AlInGa4Se3S3 [Cm] by PET-OMat-S+D3(BJ) (machine-learned potential) → ΔH<sub>mix</sub> relative to In<sub>2</sub>Ga<sub>4</sub>Se<sub>3</sub>S<sub>3</sub> (Cm) and Al<sub>2</sub>Ga<sub>4</sub>Se<sub>3</sub>S<sub>3</sub> (Cm) 2.744 meV per atom